Calculated properties

r2SCAN on HSE06 geometries gives substitutional Si on the La site paired with H at an interstitial site in hexagonal lanthanum oxide in P3̄m1 (charge +1, spin 1/2, about C1 symmetry, nucleus: La with 7 O at 2.32 to 2.86 Å, 3.79 Å from the atom with the most spin) (remark: hardly checked against measurements for such a metal; this charge is never the stable one; probably depends on the cell's size; the orbital term is left out, and may be large; the isotropic part lacks core polarization) an isotropic ¹³⁹La hyperfine coupling a of 80.2 MHz and an axial ¹³⁹La hyperfine coupling b (A∥ = a + 2b) of 4.36 MHz.